Computed values

ordered Sr0.5Ca0.5TiO3, (100)-oriented film, around 8 angstroms thick, outermost oxygen swapped out for selenium by PBE0+D3(BJ) → theoretical E_gap 2.53 eV
wurtzite zinc(II) sulfide (space group P63mc, hexagonal) by DFT-PBEsol → theoretical E_gap 2.16 eV [measured: band gap = 3.91 eV (2H, 2 K, gap at Gamma)]